Calculated properties

Crystal, Symmetry, Case, Theory, Result
MoReS4, -, sheet, r2SCAN, vacuum work function 4.58 eV
CaZrNb2O8, "C2, monoclinic", "neutral vacant niobium site (Va(Nb)) (site 1 of 2), relative to the pure elements, supercell of 24 atoms", SevenNet-0 (machine-learned potential), formation enthalpy 12.20 eV
MgZnO2, "P-4m2, tetragonal", "neutral vacant magnesium site (Va(Mg)), periodic cell with 32 atoms", r2SCAN+D4, net magnetic moment of the simulation cell (spin only) 2 Bohr magnetons; max. atomic spin moment ms 0.281 Bohr magnetons
Sn2PtS3Se3, "Cm, monoclinic", -, PBE0, calculated largest gap near EF 2.487 eV; calculated HOMO-LUMO gap 2.487 eV